Calculated properties

crystal; symmetry; theory; remark; result
CaLuThB3N6; P-1; DFT-HSE06; -; computed band-gap energy 3.2 eV
NbN(100) [Fm-3m] on LiBr(100) [Fm-3m]; -; r2SCAN+rVV10; this method failed a lab check: work of separation; ideal work of separation 0.401 J/m²
In2O3(0001) (corundum structure) with a W(110) overlayer; -; r2SCAN+rVV10 with HSE06 band edges; -; φBn -1.15 eV
Fm-3m NaBr(110) on F-43m InAs(110), fit 3; -; r2SCAN+rVV10; -; "ideal work of separation 0.621 J/m²; shortest distance across the interface 2.85 Å; interface dipole potential step ΔV -0.896 eV"